Within r2SCAN, TiHf2NbO8 in Cmm2 is found to have a volume per atom of 11.8 Å^3/atom. Within PBEsol, trigonal ZrTiVN3 in #156 (biaxial ε∥ = -2%, (11-20) plane) is found to have a volume per atom of 9.6 Å^3/atom. trigonal WMoS3Te in #156 (biaxial ε∥ = +1.6%, (0001) plane) was studied in MACE-MPA-0+D3(BJ) (machine-learned potential), where its volume per atom equals 19.6 Å^3/atom. Within SevenNet-l3i5 (machine-learned potential), GaAl5N6 in P31m (-1% biaxial strain in the (11-20) plane) is found to have a volume per atom of 10.7 Å^3/atom. Within rigid-ion Morse (force field), monoclinic SnSiO4 in #4 (+3.6% uniaxial deformation along [100]) (remark: doubtful: it relaxed to a cell whose proportions differ from the given one's by over 8%) is found to have a volume per atom of 15.1 Å^3/atom. Within PBEsol, rhombohedral AlInGa2O6 in #146 is found to have a volume per atom of 10.2 Å^3/atom. Within PET-OMat-S (machine-learned potential), tetragonal Sr2VNbO6 in #123 (biaxial ε∥ = -0.75%, (001) plane) is found to have a volume per atom of 13.0 Å^3/atom. Pb3Si5 in C222 was studied in PET-MAD-S 1.6 (machine-learned potential), where its volume per atom equals 22.1 Å^3/atom.